When the (110) surface of Sr2ZnPAs [Cmc21] (16.3 Å film) is calculated with optB88-vdW, the EA is 2.32 eV. We ran r2SCAN on rhombohedral KTlCl2 (11-20) [R3m, #160] (film 6.5 angstroms in thickness) and found that its EA is 1.72 eV. We ran PBEsol+D3(BJ) on the (010) surface of Bi5Sb7 [Cm] (6.6 Å film) and found that its EA is 4.38 eV. We ran r2SCAN on the (100) surface of Na2CdSnS4 [I-4] (9.7 Å film) and found that its EA is 3.43 eV. We ran AM05 on monoclinic NaLiZnSe2 (010) [C2/m, #12] (film 6.1 angstroms in thickness) and found that its EA is 3.05 eV. When the (010) surface of CaYCuTe3 [P21/m] (6.3 Å film) is calculated with HSE06, the EA is 3.62 eV. When monoclinic LuH2O2Cl (010) [P21/m, #11] (film 3.5 angstroms in thickness) is calculated with optB88-vdW, the EA is 1.86 eV. We ran optPBE-vdW on a neutral vacancy on the silicon sublattice (next to 4 Si) in a sheet of Si2Se (24 atoms/cell) (remark: doubtful) and found that its EA is 4.72 eV. When orthorhombic RbBeCl3 (010) [Cmc21, #36] (film 13.7 angstroms in thickness) is calculated with PBEsol, the EA is 1.62 eV. When trigonal In3AlN3P (11-20) [P3m1, #156] (film 3.5 angstroms in thickness) is calculated with vdW-DF2, the EA is 3.77 eV. When tetragonal CdSnBi2 (110) [I-42d, #122] (film 9.5 angstroms in thickness) is calculated with r2SCAN, the EA is 4.19 eV. We ran MS-PBEl on a sheet of La2SeF2Cl2 [R-3m] (2 layers) and found that its EA is 3.71 eV. When monoclinic LaSeO3F (010) [P21/m, #11] (film 14.7 angstroms in thickness) is calculated with HSE12s (remark: doubtful: the cells may differ in a second way, such as a distortion that only some of them made, so their differences needn't come from the stated change), the EA is 1.75 eV. We ran TASK on a 2D sheet of orthorhombic GeSbTe [Pnna, #52] (layer number N = 1) and found that its EA is 3.26 eV. We ran r2SCAN on hexagonal Y2AsSb (11-20) [P63/mmc, #194] (film 8.3 angstroms in thickness) and found that its EA is 3.84 eV. When trigonal TlNiGaF6 (11-20) [P312, #149] (film 5.2 angstroms in thickness) is calculated with r2SCAN, the EA is 3.50 eV. When orthorhombic YWN3 (100) [Ama2, #40] (film 7.5 angstroms in thickness) is calculated with PBEsol, the EA is 2.54 eV. When monoclinic LiInSi2O6 (001) [C2/c, #15] (film 10.1 angstroms in thickness) is calculated with r2SCAN, the EA is 4.01 eV. When a 2D sheet of monoclinic BiSb3SeTe5 [Cm, #8] (2-layer) is calculated with LDA (remark: doubtful), the EA is 4.36 eV. We ran r2SCAN on the (101) surface of SnGeSe4 [P-42c] (15.1 Å film) and found that its EA is 4.79 eV. We ran HSE06 on a (001)-oriented surface of cubic manganese fluorotitanate (MnTiF6) [Fm-3m, #225] (film 4.0 angstroms in thickness) and found that its EA is 4.37 eV. When the (010) surface of La4N2O3 [C2/m] (7.3 Å film) is calculated with EV93, the EA is 1.57 eV. When a (100)-oriented surface of monoclinic sodium carbodiimide (Na2CN2) [C2/m, #12] (film 11.8 angstroms in thickness) is calculated with PBEsol, the EA is 1.69 eV. When rhombohedral InAl3N4 (11-20) [R3m, #160] (film 4.8 angstroms in thickness) is calculated with r2SCAN, the EA is 3.92 eV. We ran r2SCAN on a 2D sheet of lutetium oxide bromide (LuOBr) and found that its EA is 3.21 eV. When hexagonal NaIBr2 (11-20) [P63/mmc, #194] (film 4.6 angstroms in thickness) is calculated with HSE06, the EA is 4.15 eV. When the (001) surface of Ca2BN2F [Pnma] (14.9 Å film) is calculated with WC, the EA is 1.86 eV. We ran TASK on monoclinic Ga3P2As (010) [Cc, #9] (film 17.5 angstroms in thickness) and found that its EA is 3.61 eV. We ran LDA on tetragonal Cs2TeCl4Br2 (100) [I4/mmm, #139] (film 15.1 angstroms in thickness) and found that its EA is 4.07 eV. When orthorhombic Hg3STe2 (010) [Cmc21, #36] (film 11.5 angstroms in thickness) is calculated with HSE06, the EA is 4.44 eV. When the (110) surface of CuAsO4 [I41md] (9.0 Å film) is calculated with PBEsol, the EA is 7.44 eV. When the (100) surface of Sr2CdO3 [Immm] (10.6 Å film) is calculated with HSE06, the EA is 2.29 eV.